Calculated properties

Calculations on Ta4W in R-3m, no. 166 (-4.5% uniaxial strain along [11-20], other dimensions held) with r2SCAN+SOC yield a near-Fermi-level density of states (DOS, window half-width ≈ 0.2 eV) of 0.994 states/eV per atom, a ΔE vs. the undeformed cell of 37.65 meV atom⁻¹ and a uniaxial stress (tension positive) of -16.02 GPa.

With r2SCAN, we obtain for VPdNi2Ge2 in P4mm, no. 99 (at 10 GPa) a near-Fermi-level density of states (DOS, window half-width ≈ 0.2 eV) of 0.806 states/eV per atom.

With optB88-vdW, we obtain for MnSnS4 in P2/m, no. 10 (+4.5% shear strain between [010] and [001]) a near-Fermi-level density of states (DOS, window half-width ≈ 0.2 eV) of 0.147 states/eV per atom, a spin polarization P close to the Fermi level of -9.55 % and a highest spin magnetic moment among all atomic sites of 2.875 μB.

With PBEsol, we obtain for CrGe in P213, no. 198 (+0.5% biaxial strain in the (001) plane) a near-Fermi-level density of states (DOS, window half-width ≈ 0.2 eV) of 0.970 states/eV per atom, a spin polarization P close to the Fermi level of 30.08 %, a highest spin magnetic moment among all atomic sites of 0.768 μB, a ΔE vs. the undeformed cell of 0.688 meV atom⁻¹ and an average in-plane stress (σ_xx + σ_yy)/2 (tensile > 0) of 1.674 GPa.

With LDA, we obtain for TiNb2Mo3 in Cmm2, no. 35 (+1.2% biaxial strain in the (100) plane) a near-Fermi-level density of states (DOS, window half-width ≈ 0.2 eV) of 1.061 states/eV per atom.

Calculations on TaPt2 in Immm, no. 71 (+2.4% shear strain between [100] and [010]) with r2SCAN yield a near-Fermi-level density of states (DOS, window half-width ≈ 0.2 eV) of 0.499 states/eV per atom, a mean magnitude of the group velocity on the Fermi surface of 6.325 10⁵ m/s, a ΔE vs. the undeformed cell of 4.380 meV atom⁻¹ and a shear stress τ of 3.714 GPa.

Calculations on TaGe2 in P4/nmm, no. 129 with HISS yield a near-Fermi-level density of states (DOS, window half-width ≈ 0.2 eV) of 0.305 states/eV per atom.

Calculations on TaWMoP3 in R3, no. 146 with GAM yield a near-Fermi-level density of states (DOS, window half-width ≈ 0.2 eV) of 0.447 states/eV per atom.